Computed values

## CH3CNHC(a) → CH3CNC(a) + H(a) on the Ru(10-15) facet
harmonic transition-state theory on r2SCAN+rVV10//rev-vdW-DF2 results
remark: the same calculation in rev-vdW-DF2 missed its lab check on barriers
log10 k_f(200 °C) in s⁻¹: 1.0
log10 k_f(300 °C) in s⁻¹: 3.1
log10 k_f(400 °C) in s⁻¹: 4.6
log10 of the reverse rate coefficient in s⁻¹ per surface site at 300 °C, for unit coverages of the reacting species: 0.4